DFT results

crystal, symmetry, functional, hole mass (harmonic mean over directions) [m_e]
Al2 O6 Sr1 Zr1, P4/mmm, WC, 0.786